Calculated properties

According to r2SCAN, anatase TiO2 (I41/amd) with Ce/(Ce+Ti) = 6.25% (1.8×10²¹ cm⁻³) (neutral dopant in a -42m configuration, repeated periodically, cell clamped at the dopant-free r2SCAN lattice) (remark: not checked against measurements) has an average first-shell distance around cerium of 2.150 Å, a d_min(Ce–NN) of 2.108 Å, a longest Ce nearest-neighbor bond length of 2.233 Å, a Ce off-centering distance of 0.00 Å and an average bond length of the replaced host atom before doping of 1.951 Å. According to r2SCAN, ZnO (space group P63mc) doped with 1.2×10²¹ cm⁻³ Ce (2.78% of the Zn sublattice) (periodic array of neutral dopants, at the undoped r2SCAN lattice, site symmetry m) (remark: not checked against measurements; another form is close in energy, and other methods may prefer it) has an average first-shell distance around cerium of 2.218 Å, a d_min(Ce–NN) of 2.205 Å, a longest Ce nearest-neighbor bond length of 2.250 Å, a Ce off-centering distance of 0.04 Å, a spin magnetic moment per dopant atom of 0.95 μB and an average bond length of the replaced host atom before doping of 1.973 Å.